DFT results

cubic AlSb (#216), Sb recoil, single 14.3 eV recoil along [1 0.08 0.09] in a 144-atom cell at 0 K, 4-fold Al coordination, launched 55° from the vector to a bonded neighbour, initial line of flight passing 1.6 Å from the Al atom 4.9 Å ahead / DFT-r2SCAN (remark: not checked against measurements) / highest potential energy of any trajectory frame, referenced to the ideal crystal: 11.75 eV
HfO2, Hf recoil, baddeleyite-type P2_1/c (a < b < c, β = 99°), 7-fold coordinated by O, 192 atoms, T = 0 K, PKA direction [-0.66 0.46 -1], 10° from the direction toward a bonded neighbour, passing 0.4 Å from the O atom 2.2 Å ahead, one run at E_PKA = 61.6 eV / RPBE on r²SCAN geometries (remark: not checked against measurements) / highest potential energy of any trajectory frame, referenced to the ideal crystal: 44.58 eV
hexagonal AlN (#186), Al recoil, wurtzite phase, 106 eV PKA bonded to 4 N, 192 atoms, T = 0 K, launched ~3° off [0001] and 3° off the vector to a bonded neighbor, aimed to miss the N atom 1.9 Å ahead by 0.1 Å, one MD run / DFT-r2SCAN (remark: not checked against measurements) / highest potential energy of any trajectory frame, referenced to the ideal crystal: 74.61 eV
WSe2, Se recoil, 2H stacking, 3 W nearest neighbours, 0 K, 168-atom cell with r2SCAN+rVV10 lattice parameters, initial velocity roughly 3° from [11-20], at 47° to a bond, line of flight passing 0.2 Å from the Se atom 3.3 Å ahead, individual trajectory for a 29.7 eV recoil / HSE06 on r²SCAN geometries (remark: not checked against measurements) / highest potential energy of any trajectory frame, referenced to the ideal crystal: 24.69 eV
ZnGaInO4, O recoil, layered, Ga/Zn-ordered structure, axes b < a < c, bonded to 2 Ga and 2 Zn, 182-atom cell at 0 K, kicked about 3° off the line of one of its bonds, towards that neighbour, 3° from pointing at a bonded neighbour, 82° from the c axis, on a line that passes 0.1 Å from the Ga atom 1.9 Å ahead, one trajectory after a recoil of 35.7 eV / HSE06 on r²SCAN geometries (remark: not checked against measurements; may be off, as a trajectory didn't conserve energy well) / highest potential energy of any trajectory frame, referenced to the ideal crystal: 29.31 eV
AlF3, recoiling F atom, α-AlF3 structure, bonded to 2 Al, 176-atom cell at 0 K, kicked along [0.86 0.14 -1 0.32], 29° from pointing at a bonded neighbour, on a line that passes 0.9 Å from the Al atom 1.6 Å ahead, one trajectory after a recoil of 29.7 eV / RPBE on r²SCAN geometries (remark: not checked against measurements) / highest potential energy of any trajectory frame, referenced to the ideal crystal: 19.29 eV
cubic GaP (#216), P recoil, single 39.1 eV recoil along [0.32 -0.48 1] in a 144-atom cell at 0 K, 4-fold Ga coordination, launched 26° from the vector to a bonded neighbour, initial line of flight passing 1.0 Å from the Ga atom 2.1 Å ahead / RPBE on r²SCAN geometries (remark: not checked against measurements; may be off, as a trajectory didn't conserve energy well) / highest potential energy of any trajectory frame, referenced to the ideal crystal: 25.19 eV